First-principles data

formula & symmetry & case & theory & work function Φ [eV] & measured \\
\hline
C54 Si2Ti & Fddd & (110) face, 8.2 Å thin film & PBEsol & 4.08 & Si2Ti (Fddd): work function = 4 eV (approximate mid-value of reported values) \\
VW2Si6 & Immm & (110) surface, 8.8 Å film & r2SCAN & 5.07 & - \\